step SiH4* + Cl* → SiH3* + HCl* on the Si-terminated (112) facet of the tetragonal phase of MoSi2 | r2SCAN+rVV10//rev-vdW-DF2 (remark: the same calculation in rev-vdW-DF2 missed its lab check) | energy barrier measured from the isolated adsorbed reactants: 1.52 eV
Langmuir–Hinshelwood step IrCl3* + Si(CH3)3* → IrCl2* + SiCl(CH3)3* on Ir(111) | RPBE//rev-vdW-DF2 | energy barrier measured from the isolated adsorbed reactants: 1.64 eV
reaction Mo(Cp)* + H* → Mo* + CpH* on Si-terminated Mo3Si(110) | r2SCAN+rVV10//rev-vdW-DF2 (remark: the same calculation in rev-vdW-DF2 missed its lab check; a lower minimum lies just before the saddle; only an estimate, as no saddle converged) | energy barrier measured from the isolated adsorbed reactants: 2.96 eV
Langmuir–Hinshelwood reaction between TiBr4* and H* giving TiBr3* and HBr* on Si-terminated TiSi(210) (axis convention b < c < a) | RPBE//rev-vdW-DF2 (remark: the barrier may be too low, as DFT didn't follow the whole path) | energy barrier measured from the isolated adsorbed reactants: 1.34 eV
elementary step N2H4* + Cl* → NH2NH* + HCl* on Mo(111) | RPBE//rev-vdW-DF2 (remark: freeing the products takes more than this barrier; a reactant or product has no intact minimum) | energy barrier measured from the isolated adsorbed reactants: 1.31 eV
AlF_ads + H_ads → Al_ads + HF_ads on the (211) surface of rhodium | rev-vdW-DF2 (remark: this method missed its lab check) | energy barrier measured from the isolated adsorbed reactants: 1.88 eV
elementary step CH2C(O)CHCHC(CC)CC* + O* → CH2C(O)CHCC(CC)CC* + OH* on Ru(10-11) | r2SCAN+rVV10//rev-vdW-DF2 (remark: the same calculation in rev-vdW-DF2 missed its lab check) | energy barrier measured from the isolated adsorbed reactants: 2.17 eV
amidinate-to-amidine conversion on Cu(111) (iPr-amd* + HCOOH* → HiPr-amd* + HCOO*), HiPr-amd: N,N'-diisopropylacetamidine, iPr-amd: N,N'-diisopropylacetamidinate | optB88-vdW//rev-vdW-DF2 (remark: the same calculation in rev-vdW-DF2 missed its lab check) | energy barrier measured from the isolated adsorbed reactants: 0.07 eV
surface reaction AlH3(ads) + ScI3(ads) → AlH3I(ads) + ScI2(ads) on Al/Sc-terminated Al3Sc(111) | r2SCAN+rVV10//rev-vdW-DF2 (remark: the same calculation in rev-vdW-DF2 missed its lab check; the barrier may be too low, as DFT didn't follow the whole path) | energy barrier measured from the isolated adsorbed reactants: 1.46 eV
the reaction RuCl4* + H* → RuCl3* + HCl* on Ru/Si-terminated CsCl-type RuSi(110) | r2SCAN+rVV10//rev-vdW-DF2 (remark: the same calculation in rev-vdW-DF2 missed its lab check; only an estimate, as no saddle converged) | energy barrier measured from the isolated adsorbed reactants: 1.17 eV
*Al(CH3)2ClI + *TaI4 → *Ta(CH3)I4 + *Al(CH3)ClI on Al-terminated Al3Ta(110) | r2SCAN+rVV10//rev-vdW-DF2 (remark: the same calculation in rev-vdW-DF2 missed its lab check; only an estimate, as no saddle converged) | energy barrier measured from the isolated adsorbed reactants: 1.93 eV
conversion of Al(CH3CH(CH2)CH3)* + H* to Al* + CH3CH(CH3)CH3* over IrAl(110) (Al/Ir-terminated) | RPBE//rev-vdW-DF2 | energy barrier measured from the isolated adsorbed reactants: 1.95 eV
elementary step CH3CH(CH2)NCHCNC(CH2)CH2* + O* → CH3CH(CH)NCHCNC(CH2)CH2* + OH* on Ni(111) | RPBE//rev-vdW-DF2 | energy barrier measured from the isolated adsorbed reactants: 1.19 eV
the reaction H2* + Cl* → HCl* + H* on Si-terminated TaSi2(10-12) | r2SCAN+rVV10//rev-vdW-DF2 (remark: the same calculation in rev-vdW-DF2 missed its lab check) | energy barrier measured from the isolated adsorbed reactants: 1.10 eV
the reaction Al(C2H5)* + H* → Al* + C2H6* on Al-terminated γ-TiAl(110) | r2SCAN+rVV10//rev-vdW-DF2 (remark: the same calculation in rev-vdW-DF2 missed its lab check; the slab's lower magnetic state isn't used) | energy barrier measured from the isolated adsorbed reactants: 2.23 eV
the reaction Al(CH3)3* + RhCl3* → Al(CH3)3Cl* + RhCl2* on Al/Rh-terminated RhAl(110) | optB88-vdW//rev-vdW-DF2 (remark: the same calculation in rev-vdW-DF2 missed its lab check; close to its periodic image, so may depend on the cell's size; further bonds break past the saddle) | energy barrier measured from the isolated adsorbed reactants: 0.26 eV